gas-phase reaction InCl2(NiPr2) → InCl2 + NiPr2
functional: CCSD(T)//PBE0-D3(BJ)
remark: not checked against measurements
bond dissociation enthalpy at 298 K: 243.4 kJ/mol